Simulation summary

a learned potential, Reuss's bound at 300 K, on a structure that the potential relaxed and DFT didn't run on MgCu4Cd2 [R-3, rhombohedral] finished: MLIP-predicted bulk modulus (Reuss average) at room temperature = 83.0 GPa
a learned potential, Reuss's bound at 300 K, on a structure that the potential relaxed and DFT didn't run on OsSb2 (osmium diantimonide) [Pnnm, orthorhombic] finished: MLIP-predicted bulk modulus (Reuss average) at room temperature = 139.5 GPa
a learned potential, Reuss's bound at 300 K, on a structure that the potential relaxed and DFT didn't run on PON (phosphorus oxynitride) [I41/a, tetragonal] finished: MLIP-predicted bulk modulus (Reuss average) at room temperature = 14.4 GPa; vs expt.: PON (cristobalite-type, I-42d): bulk modulus 83 GPa (298 K, nonhydrostatic compression, Birch-Murnaghan fit spanning a subtle transition at 12-20 GPa, synchrotron X-ray diffraction)
a learned potential, Reuss's bound at 300 K, on a structure that the potential relaxed and DFT didn't run on Y2Zr3W3N12 [I41/acd, tetragonal] finished: MLIP-predicted bulk modulus (Reuss average) at room temperature = 184.8 GPa